α-quartz SiO<sub>2</sub>(0001) with a geminal silanol density of 9.7 nm⁻², etch step (*O)2SiCl2 + HF(g) → (*O)SiCl2F + *OH (HF breaking the Si-O back bond), in-plane cell area of 1.44 nm² by r2SCAN+rVV10 → zero-point energy correction to the barrier relative to the adsorbed reactant -0.05 eV, vibrational zero-point correction to the saddle-point energy relative to the infinitely separated reactants 0.03 eV, change in zero-point energy upon adsorption, before reaction 0.08 eV, zero-point energy correction to the reaction energy relative to the separated reactants 0.10 eV
hydroxylated m-HfO<sub>2</sub>(-111) (2.3 terminal OH nm⁻², 2.3 bridging OH nm⁻²), reaction O-H* + Hf(OiPr)4 → O-Hf(OiPr)3* + iPrOH (first ligand exchange), surface supercell of 1.31 nm² by r2SCAN+rVV10 → ZPE correction to the activation barrier, relative to the adsorbed state -0.10 eV, ZPE contribution to the saddle-point energy relative to the separated reactants -0.08 eV, change in zero-point energy on adsorption, before reaction 0.02 eV, ΔE<sub>ZPE</sub> of the overall reaction, from separated reactants to separated products 0.03 eV